SiBr2CH3* → SiBrCH3* + Br* on the Si/Ti-terminated C54-TiSi2(131) surface (lattice parameters a < b < c) by rev-vdW-DF2 -> Si-Br bond length in the transition state (breaking bond) 2.89 Å, absolute value of the transition-state imaginary frequency, frozen slab 72 cm^-1, net Bader charge on the adsorbate in the activated complex -0.82 e, ZPE correction to Ea,fwd -0.01 eV